Calculated properties

1. isolated Zr adatom at the A-type step (square microfacet) of Ru(0001): transition-state theory on r2SCAN+rVV10 with PBEsol's prefactor (remark: this method missed its lab check on barriers; the slab's magnetism may be an artefact) k_edge per path for hopping along the step foot (T = 25 °C) 950 s⁻¹, k_edge per path for hopping along the step foot (T = 100 °C) 76000 s⁻¹, k_edge per path for hopping along the step foot (T = 250 °C) 1.1e+07 s⁻¹, k_edge per path for hopping along the step foot (T = 400 °C) 1.8e+08 s⁻¹
2. subsurface S_i in Pd(100), S coverage of 1.6 atoms/nm², most favorable site 2.15 to 4.3 Å beneath the surface: RPBE on rescaled rev-vdW-DF2 geometries (remark: the same calculation in rev-vdW-DF2 missed its lab check on pure metals) absorption energy E_abs (S from gaseous H₂S minus H₂, negative values exothermic) 0.37 eV, relative energy vs. surface S 2.27 eV
3. encounter complex for gas-phase conversion of PtF₆ and SiH₂Cl₂ into PtHF₅ and SiHCl₂F by ligand exchange, spin multiplicity 3: PW6B95-D3(BJ)//ωB97X-D3(BJ) (remark: not checked against measurements; strong spin-orbit coupling is left out) enthalpy relative to the separated reactants at 298 K -15.9 kJ/mol
4. polar o-phase (Pca21) Hf₀.₅Zr₀.₅O₂ (111) layer between two grounded Pt (111) contacts, 6 cation planes thick, ordered alloy, fcc Pt strained to fit the film, abrupt single-domain model, polarization counted from cubic fluorite, with 1/2 H added for each outermost cation at its top interface, polarized toward the top interface: LDA on r2SCAN+rVV10 geometries (remark: not checked against measurements; an electrode reconstructed; an electrode reconstructed in the reference capacitor; includes any change in the interface's reconstruction) energy change from the stoichiometric interface, relative to H₂ at 0 K, uncorrected -0.42 eV per H added
5. fluorinated monoclinic ZrO₂(1̄11) surface at a F coverage of 18.0 nm⁻², reaction Zr(CF3COO)2* + F* + CF3COOH(g) → Zr(CF3COO)3* + HF(g) at a top Zr atom (originally bonded to 6 F; already out on the surface, 6.4 Å from its lattice site), with surface reconstruction, 1.33 nm² surface cell: r2SCAN+rVV10 (remark: not checked against measurements; includes a rearrangement of the surface; the surface has many rebuilt forms, and lower ones may exist; the surface is metastable, as it has a lower form) reaction energy for uptake of the ligand -0.23 eV
6. reaction SiH2Cl2* → SiH2Cl* + Cl* on Si-terminated MnP-type RhSi(011) (axes b < a < c) precovered with 8.8 Cl per nm², 1.58 nm² of surface per periodic cell: RPBE//rev-vdW-DF2 (remark: the reactant is unbound in this method, so this means little) ETS − EIS, with the adsorbed reactant as initial state 2.80 eV
7. reaction of SiF₃OH with H₂O to form SiF₂(OH)₂ and HF in the gas phase: ωB97X-D3(BJ) R_Si–F (reacting bond in reactant 1) 1.58 Å, MBO of the reacting Si–F bond in reactant 1 1.17, Hirshfeld atomic charge on silicon in reactant 1 0.65 e, separation between the H and O atoms of the second reactant's reacting bond 0.96 Å, Mayer bond order (MBO) of the reactive H–O bond in the second reactant 1.00
8. amorphous Si₃N₄ with 4.3 NH₂/nm² and 4.3 NH/nm², band of the antisymmetric C-H stretch of CH3 bonded to N (the 3rd highest in wavenumber of 3 such; 3 modes per cell) at the reacting site after the step N-H* + Hf(NMe2)4 → N-Hf(NMe2)3* + HNMe2, cell covering 1.2 square nanometres: DFT (PBEsol) (remark: not checked against measurements; one small patch, and a learned potential made the glass; the product may have lower forms) infrared intensity per cell for polarization perpendicular to the surface 14 km/mol
9. reaction Al(CH3CH(CH2)CH3)2(dmap)* → Al(CH3CH(CH2)CH3)2* + dmap* on Al-terminated Ni2Al3(10-11), dmap: 1-dimethylamino-2-propoxide: harmonic transition-state theory on r2SCAN+rVV10//rev-vdW-DF2 (remark: the same calculation in rev-vdW-DF2 missed its lab check on barriers) log10(kf/s⁻¹) at 200 °C 6.3, log10(kf/s⁻¹) at 300 °C 7.6, log10(kf/s⁻¹) at 400 °C 8.5, 300 °C reverse rate constant per site at unit coverages, log10(k/s⁻¹) 3.3, log10 of the reactive sticking probability at 300 °C 0.0
10. bare Co(0001) slab, In atom (in C2H6In; bonded to 2 C, and to 2 Co of the surface) of the adsorbed product of the step InMe3 → InMe2* + Me*, θ = 1.19 nm⁻²: RPBE ΔSCF on r2SCAN+rVV10 geometries (remark: its lab check passed, but had no case like this; its calibration, in a metal, may not carry over; the product may have lower forms) In 3d5/2 binding energy (referenced to the Fermi level, calibrated to one measured line) 443.61 eV
11. near-interface Si dangling bond with one Si–Si and two Si–O back bonds in a stack of SiO₂ on Si₀.₇₅Ge₀.₂₅(110) coherently strained to Si, 1.4 Å into the amorphous SiO2 from interface 1, total charge 0, reaction: Si-F + H2O → Si-OH + HF: r2SCAN + transition-state theory with a kT/h prefactor (remark: one path at one site in one model; an end point may not be fully relaxed; more than one step, with one saddle converged; not checked against measurements) log10 of the ZPE-corrected reverse rate constant in s⁻¹ at 125 °C 1.8, log10 of the ZPE-corrected reverse rate constant in s⁻¹ at 400 °C 6.6
12. an O vacancy holding two H in amorphous Ga-Zn oxide (Ga:Zn = 1:5), mean over sites: r2SCAN + transition-state theory (remark: a learned potential made the glass; not checked against measurements) common logarithm of the lowest-barrier rate per second for two H on metal sites combining into H₂, q = 0, 100 °C -10.9, common logarithm of the lowest-barrier rate per second for two H on metal sites combining into H₂, q = 0, 250 °C -3.8, common logarithm of the lowest-barrier rate per second for two H on metal sites combining into H₂, q = 0, 400 °C 0.2